PBE0-D3(BJ)/SMD//B3LYP-D4 run on Si nitride Si-N bond cleavage by H2F3⁻ (Si(OH)F2-NHSiH3 cluster, aqueous phase), associative pathway, 3 additional explicit waters, etchant concentration 1 mol/L (remark: this method missed its lab check; no saddle was found, so a constrained structure stands in for it) finished: ΔG(separated reactants → Si-N cleavage TS3) at 25 °C = -0.9 kJ/mol
LC-ωPBE-D3(BJ)/SMD//B3LYP-D4 run on scission of the Si-O bond of Si(OH)3-OSi(CH3)3 by water with the help of H3PO4 in aqueous medium, with Si(OH)3-OSi(CH3)3 a cluster model of a silylated oxide or low-k film, associative pathway, 3 additional explicit waters, etchant concentration 1 mol/L (remark: this method missed its lab check; in ωB97M-V/SMD it lies below a neighboring minimum, so is no barrier from that side) finished: ΔG(separated reactants → Si-O cleavage TS3) at 25 °C = 83.6 kJ/mol
LC-ωPBE-D3(BJ)/SMD//B3LYP-D4 run on splitting of InF2(H2O)-OIn(OH)2(H2O) (In2O3 model cluster) at the In–O bond by H2O2 (its O–O bond remaining unbroken) under aqueous conditions, 3 additional explicit water molecules, 1 M etchant, pathway in which the metal first binds the incoming group (remark: this method missed its lab check; a structure keeps a stray imaginary mode; includes the metal's uptake of water; the metal may hold too few waters; forms with a further bridge, which can be much lower, were left out) finished: ΔG(separated reactants → In-O cleavage TS3) at 25 °C = -14.4 kJ/mol
ωB97M-V/SMD//B3LYP-D4 run on scission of the Hf–O linkage in Hf(OH)3–OZr(OH)3 (cluster representing doped or mixed HfO2) by H2O2 in water, with no O–O cleavage of the etchant, 3 additional explicit water molecules, 1 M etchant, pathway in which the metal first binds the incoming group (remark: this method missed its lab check; in ωB97M-V/SMD it lies below a neighboring minimum, so is no barrier from that side; includes the metal's uptake of water; the metal may hold too few waters; forms with a further bridge, which can be much lower, were left out) finished: ΔG(TS3, H transfer) vs. separated reactants at 25 °C = -115.5 kJ/mol
r2SCAN-D4/SMD//B3LYP-D4 run on aqueous etching of the Si-Si bond of an edge Si(OH)F-Si on a ten-atom silicon cage capped with H (a cluster model of a (100) silicon face) by neutral HF with H3O⁺, 1 M pre-complexed etchant, +3 explicit H2O, associative route (remark: this method missed its lab check; in ωB97M-V/SMD it lies below a neighboring minimum, so is no barrier from that side) finished: Gibbs free energy of TS3 (2 H transfers) relative to the separated reactants at 25 °C = 63.6 kJ/mol
PBE0-D3(BJ)/SMD//B3LYP-D4 run on wet-etch reaction in which HF in water breaks the Si-Si bond of silicon modeled as a Si(SiH3)(OH)2-SiH3 cluster, associative pathway, 6 additional explicit waters, etchant concentration 1 mol/L (remark: this method missed its lab check; in ωB97M-V/SMD it lies below a neighboring minimum, so is no barrier from that side) finished: ΔG(TS3, H transfer) vs. separated reactants at 25 °C = 44.9 kJ/mol
ωB97M-V/C-PCM//B3LYP-D4 run on the aqueous cleavage of the Ti-N bond of Ti(OH)3-NHTi(OH)3 (a cluster model of the oxidised surface of a nitride of Ti) by HF2⁻ with NH4⁺, 3 further explicit waters, etchant at 1 mol/L, its parts already together, a path on which the metal first binds the new group (remark: this method missed its lab check; no saddle was found, so a constrained structure stands in for it; includes the metal's uptake of water; the metal may hold too few waters; forms with a further bridge, which can be much lower, were left out) finished: ΔG(separated reactants → Ti-N cleavage TS3) at 25 °C = -74.3 kJ/mol
LC-ωPBE-D3(BJ)/SMD//B3LYP-D4 run on the aqueous cleavage of the Si-O bond of Si(OSiH3)(OH)F-OSiH3 (a cluster model of SiO2) by H3PO4 with H3O⁺, 3 further explicit waters, etchant at 1 mol/L, its parts already together, associative path (remark: this method missed its lab check; in ωB97M-V/SMD it lies below a neighboring minimum, so is no barrier from that side) finished: ΔG(separated reactants → Si-O cleavage TS3) at 25 °C = 65.3 kJ/mol
LC-ωPBE-D3(BJ)/SMD//B3LYP-D4 run on the aqueous cleavage of the Si-N bond of Si(OH)F2-NHSiH3 (a cluster model of silicon nitride) by H3PO4 with H3O⁺, 3 further explicit waters, etchant at 1 mol/L, its parts already together, associative path (remark: this method missed its lab check; no saddle was found, so a constrained structure stands in for it) finished: ΔG(separated reactants → Si-N cleavage TS3) at 25 °C = 21.4 kJ/mol
PBE0-D3(BJ)/SMD//B3LYP-D4 run on the aqueous cleavage of the Si-Si bond of Si(OH)3-Si(SiH3)2GeH3 (a cluster model of SiGe) by HF, 3 further explicit waters, etchant at 1 mol/L, associative path (remark: this method missed its lab check; in ωB97M-V/SMD it lies below a neighboring minimum, so is no barrier from that side) finished: ΔG(TS3, H transfer) vs. separated reactants at 25 °C = 23.5 kJ/mol
r2SCAN-D4/SMD//B3LYP-D4 run on cleavage of the Ga–P bond by H3PO4 in water for the Ga(OH)2(H2O)-PH2 cluster model of GaP, 2 additional explicit water molecules, 1 M etchant, pathway in which the metal first binds the incoming group (remark: this method missed its lab check; in ωB97M-V/SMD it lies below a neighboring minimum, so is no barrier from that side; includes the metal's uptake of water; the metal may hold too few waters) finished: ΔG(separated reactants → Ga-P cleavage TS3) at 25 °C = -29.0 kJ/mol
ωB97M-V/C-PCM//B3LYP-D4 run on Zn-O bond-breaking step in the etching of In, Ga, Zn or Sn oxide (e.g. IGZO or ITO, modeled by the Zn(OH)(H2O)2-OGa(OH)2(H2O) cluster) by aqueous HF2⁻, 3 additional explicit water molecules, 1 M etchant, pathway in which the metal first binds the incoming group (remark: this method missed its lab check; in ωB97M-V/SMD it lies below a neighboring minimum, so is no barrier from that side; includes the metal's uptake of water; the metal may hold too few waters; forms with a further bridge, which can be much lower, were left out) finished: ΔG(separated reactants → Zn-O cleavage TS3) at 25 °C = -23.1 kJ/mol
ωB97M-V/SMD//B3LYP-D4 run on the aqueous cleavage of the Ge-O bond of Ge(OH)F2-OSiH3 (a cluster model of SiGe's oxide) by water, 3 further explicit waters, in pure water, associative path (remark: this method missed its lab check; in ωB97M-V/SMD it lies below a neighboring minimum, so is no barrier from that side) finished: Gibbs free energy of TS3 (2 H transfers) relative to the separated reactants at 25 °C = 10.4 kJ/mol, Gibbs free energy change at 25 °C from the separated reactants to transition state 4 (H-transfer step) = 10.2 kJ/mol
LC-ωPBE-D3(BJ)/SMD//B3LYP-D4 run on HF/HCl attack on the Si–O bond of Si(NH2)3–OSiH3 (SiON cluster model) in water, 1 M pre-complexed etchant, +3 explicit H2O, associative route (remark: this method missed its lab check; in ωB97M-V/SMD it lies below a neighboring minimum, so is no barrier from that side) finished: ΔG(TS3, H transfer) vs. separated reactants at 25 °C = -86.5 kJ/mol, Gibbs energy change from the separated reactants to the fifth transition state (Si–O bond rupture) at 25 °C = -71.4 kJ/mol
r2SCAN-D4/SMD//B3LYP-D4 run on the aqueous cleavage of the Si-O bond of Si(OH)3-OSi(OH)2F (a cluster model of SiO2) by acid hydrolysis with H3O⁺, 3 further explicit waters, etchant at 1 mol/L, associative path (remark: this method missed its lab check; a structure keeps a stray imaginary mode; probably too high, as the hydronium must stay beside the bond) finished: Gibbs energy of the third activated complex (breaking of the Si-O bond and transfer of H) minus that of the separated reactants at 25 °C = 81.6 kJ/mol
r2SCAN-D4/SMD//B3LYP-D4 run on reaction in water in which H2O2, acting with NH3, oxidizes the Ge–Si bond of Ge(SiH3)(OH)2-SiH3 (a molecular model of SiGe), nonconcerted oxidation, 3 additional explicit H₂O, 1 M preformed etchant complex (remark: this method missed its lab check) finished: Gibbs energy of the third transition state relative to the separated reactants (Ge-O forms, O-O breaks and H transfer, 25 °C) = 35.3 kJ/mol
r2SCAN-D4/SMD//B3LYP-D4 run on Si-Si bond cleavage in Si(SiH3)F2-SiH3 (a cluster model of silicon) by OH⁻ in aqueous solution, no extra explicit waters, [etchant] = 1 mol/L, by an associative mechanism (remark: this method missed its lab check; in ωB97M-V/SMD it lies below a neighboring minimum, so is no barrier from that side; with so few waters the separated reactants lie too high, so the etchant seems too reactive) finished: ΔG(TS3, H transfer) vs. separated reactants at 25 °C = -100.4 kJ/mol
PBE0-D3(BJ)/SMD//B3LYP-D4 run on Si–O bond cleavage in SiF3-OSi(OH)3 (a cluster model of SiO2) by F⁻ in aqueous solution, associative pathway, 6 additional explicit waters, etchant concentration 1 mol/L (remark: this method missed its lab check; in ωB97M-V/SMD it lies below a neighboring minimum, so is no barrier from that side) finished: ΔG(TS3, H transfer) vs. separated reactants at 25 °C = -25.7 kJ/mol, Gibbs free energy change at 25 °C from the separated reactants to transition state 4 (H-transfer step) = -22.1 kJ/mol
ωB97M-V/SMD//B3LYP-D4 run on Si nitride Si-N bond cleavage by OH⁻ (Si(NH2)2F-NHSiH3 cluster, aqueous phase), associative pathway, 6 additional explicit waters, etchant concentration 1 mol/L (remark: this method missed its lab check; in ωB97M-V/SMD it lies below a neighboring minimum, so is no barrier from that side) finished: Gibbs energy of the third activated complex (breaking of the Si-N bond and transfer of H) minus that of the separated reactants at 25 °C = 9.7 kJ/mol
r2SCAN-D4/SMD//B3LYP-D4 run on Si-N bond breaking by H2O (NH3-assisted, aqueous, Si3N4 cluster model Si(NHSiH3)F2-NHSiH3), associative pathway, 3 additional explicit waters, etchant concentration 1 mol/L (remark: this method missed its lab check; in ωB97M-V/SMD it lies below a neighboring minimum, so is no barrier from that side) finished: ΔG(TS3, H transfer) vs. separated reactants at 25 °C = -6.5 kJ/mol, Gibbs free energy of the fourth transition state (Si-N bond cleavage) relative to the separated reactants at 25 °C = 3.4 kJ/mol
ωB97M-V/C-PCM//B3LYP-D4 run on the aqueous cleavage of the Si-O bond of SiF-O at a corner of the prism Si6O9, on the edge between its two triangles, whose other corners bear H (a cluster model of SiO2) by acid hydrolysis with H3O⁺, 3 further explicit waters, etchant at 1 mol/L, associative path (remark: this method missed its lab check; in ωB97M-V/SMD it lies below a neighboring minimum, so is no barrier from that side; probably too high, as the hydronium must stay beside the bond) finished: ΔG(TS3, H transfer) vs. separated reactants at 25 °C = 105.8 kJ/mol
ωB97M-V/C-PCM//B3LYP-D4 run on the aqueous cleavage of the Si-N bond of Si(CH3)2(NH2)-NHSiH3 (a cluster model of SiCN) by HF with H3PO4, 3 further explicit waters, etchant at 1 mol/L, its parts already together, associative path (remark: this method missed its lab check; the vibrations don't confirm a saddle) finished: ΔG(separated reactants → Si-N cleavage TS3) at 25 °C = -14.3 kJ/mol